DFT (PBEsol) gives an ordered InAs0.5Sb0.5(11-20) slab in P3m1, No. 156 (d_slab = 4.4 Å) an ionization energy of 5.1 eV.

vdW-DF-cx gives the (100) surface of KMgSb in P4/nmm (9.7 Å film) an ionization energy of 3.3 eV.

DFT (PBEsol) predicts that an α-cristobalite SiO2(001) slab in P41212, No. 92 (d_slab = 7.0 Å) has an ionization energy of 8.1 eV. Experiment gives SiO2 (amorphous) an ionisation energy of 9.4 eV.

revTPSS predicts that an ordered AlP0.25As0.5Sb0.25(11-20) slab in R3m, No. 160 (d_slab = 4.1 Å) has an ionization energy of 5.7 eV.